MACE-MPA-0 (machine-learned potential) run on Ir4SbAs3Te4 (P1, triclinic) finished: Voigt–Reuss–Hill shear modulus = 76.53 GPa, Young's modulus (Voigt–Reuss–Hill average) = 191.7 GPa, highest Γ-point phonon frequency of the simulation cell = 216.1 cm-1, ΔE_mix vs. Pca21 IrAsTe and Pca21 IrSbTe = 17.18 meV/atom, ν_H = 0.252, longitudinal sound velocity v_l (polycrystalline) = 4.641 km s⁻¹